rev-vdW-DF2 gives TaH2Cp2 adsorbed on Si-terminated TaSi2(10-12) a shortest Ta–Si bond length between adsorbate and surface of 2.69 Å, a shortest Ta_ads–Ta_surf distance of 3.61 Å, a shortest H–Ta bond length between adsorbate and surface of 2.13 Å, a d_max(Ta-C) within the adsorbate of 2.42 Å, a longest C-C bond length in the adsorbate of 1.43 Å and a d_max(Ta-H) within the adsorbate of 1.87 Å.